Computed values

When a sheet of Hf5S6Se4 in C2/m (1 layer) is calculated with r2SCAN+D3(BJ), the average nearest-neighbor distance is 2.570 Å, the z_max − z_min of the atomic positions is 3.287 Å, the length of lattice vector a is 3.694 Å and the lattice parameter b is 31.86 Å.
We ran DFT-LDA on C_{H} (9-fold site) in hexagonal PuH3 in P63/mmc (C doping level: 16.7%) (remark: not the ground state) and found that its DOS within ~0.4 eV of E_F is 1.203 states/eV per atom, its degree of spin polarisation around E_F is 89.17 %, its total spin magnetic moment of the cell is 8.84 μ_B and its largest single-site spin moment (m_max) is 3.572 μ_B.
When S_{N} (site 1 of 2) in monoclinic Ba2CN2BrI in Cm (on 1 of 8 sublattice sites) is calculated with HSE06 hybrid DFT, the calculated largest eigenvalue gap in the neighborhood of the Fermi level is 3.438 eV, the calculated occupied-unoccupied gap is 0.924 eV, the total spin magnetic moment of the cell is 1 μ_B and the largest single-site spin moment (m_max) is 0.196 μ_B.
Experimentally, AgGaTe2 (I-42d) has a band gap of 1.32 eV (chalcopyrite, 300 K). We ran r2SCANh on chalcopyrite AgGaTe2 and found that its calculated largest eigenvalue gap in the neighborhood of the Fermi level is 1.246 eV and its calculated occupied-unoccupied gap is 1.246 eV.
When hexagonal V2Fe3Si in P63/mmc is calculated with r2SCAN+rVV10, the net magnetization is 0.99 μ_B/atom.
We ran DFT (PBEsol) on orthorhombic VFeMnGeN in Fmmm (remark: doubtful) and found that its mean bond length at the V site for 2-fold coordination is 1.959 Å.
We ran r2SCAN+SOC on the (110) surface of ZrIr2Zn in Fm-3m (4.4 Å film) and found that its DOS within ~0.2 eV of E_F is 0.568 states/eV per atom.
We ran DFT (PBEsol) on Ta_{W} in cubic Ra2ScWO6 in Fm-3m (on 1 of 4 sublattice sites) and found that its DOS within ~0.4 eV of E_F is 0.248 states/eV per atom.
When Mo substituting for Re in Li5ReN4 in Pmmn (1 in 4) is calculated with r2SCAN meta-GGA, the length of lattice vector a is 6.650 Å, the lattice parameter b is 6.675 Å, the unit-cell edge length c is 4.862 Å, the ⟨d⟩ from the doped site to its 4 NNs is 1.860 Å and the relative change in volume per atom is 0.681 %.
When V_{Ga}^{0} (site 3 of 3) in trigonal In3Ga3As2Sb4 in P3m1 (36-atom cell, chemical potentials of the pure elements) is calculated with r2SCAN+D4 (remark: doubtful), the defect formation enthalpy ΔH_f is 2.49 eV.
We ran DFT-LDA on H_{i}^{0} in trigonal RbAg3Te2 in P-3m1 (calculated in a cell of 36 atoms) and found that its total spin magnetic moment of the cell is 1 μ_B and its largest single-site spin moment (m_max) is 0.178 μ_B.
When MgNb2C in Cm is calculated with vdW-DF3-opt2, the cell volume per atom is 15.9 Å3/atom.
When the (001) monoclinic Sn3Se4 surface in C2/m (t_film = 12.4 Å) is calculated with TM (remark: doubtful: it includes the strain energy of another functional's geometry), the E_surf is 0.41 J/m2.
We ran SOGGA on La2Pt3InSi4 in P-4m2 and found that its DOS within ~0.4 eV of E_F is 0.316 states/eV per atom.
We ran r2SCAN meta-GGA on Sn_{Zr} (next to 6 N) in trigonal Hf2Zr2CN3 in P3m1 (on 1 of 8 sublattice sites) and found that its DOS within ~0.4 eV of E_F is 0.274 states/eV per atom.
When V_{Sb}^{0} in cubic PdSbF6 in Fm-3m (calculated in a cell of 32 atoms) is calculated with HLE17, the DOS within ~0.4 eV of E_F is 0.787 states/eV per atom.